polar orthorhombic (Pca21) Hf0.5Zr0.5O2 with Ga on 6.25% of the cation sites and compensating vacancies on 1.56% of the O sites, clamped to the polar phase's (001) plane at +2% biaxial strain, in its own lowest orientation, one quasi-random Hf15Zr15Ga2O63 cell by LDA (remark: not checked against measurements) -> total energy difference with respect to the Pca2_1 ferroelectric film -11.7 meV per formula unit
wurtzite AlN:La with 16.7% cation substitution and La columns running along the c axis, fully relaxed Al40La8N48 supercell by LDA -> vL along c at constant D 9.28 km/s